{"compound": "Al at an Cu site in a-Cu50Ta50", "system": "average over sites", "method": "PBEsol on r²SCAN geometries", "remark": "not checked against measurements; a learned potential made the glass; only 2 sites gave a value; sites were chosen for an easy hop of the host's atom", "binding energy to a neighbouring Cu vacancy (positive if they attract) [eV]": 0.10, "barrier to hop into a neighbouring Cu vacancy [eV]": 0.60}
{"compound": "Au at an Cu site in a-Cu50Ta50", "system": "average over sites", "method": "PBEsol on r²SCAN geometries", "remark": "not checked against measurements; a learned potential made the glass; only 2 sites gave a value; sites were chosen for an easy hop of the host's atom", "binding energy to a neighbouring Cu vacancy (positive if they attract) [eV]": 0.10, "barrier to hop into a neighbouring Cu vacancy [eV]": 0.56}